Task: estimate the r2SCAN meta-GGA result for an O atom (bonded to 1 In, 1 Ga and 1 Zn; 3.89 Å from the defect) at interstitial H (charge +1; as a hydroxyl; nearest metals Zn at 2.4 Å, Zn at 2.5 Å, In at 2.7 Å, Ga at 2.7 Å and Zn at 2.8 Å) in a-InGaZnO₄ cooled at a rate of 3 × 10¹² K/s (remark: not checked against measurements; a learned potential made the glass; includes a lasting rearrangement of the glass; without the cell's charged background, about 0.2 eV higher per unit of positive charge; with the core hole its sign may differ).
Answer: initial-state chemical shift of the O 1s binding energy from its mean in the defect-free film 0.15 eV and O 1s binding energy shift in the initial-state approximation, relative to the same atom without the defect 0.51 eV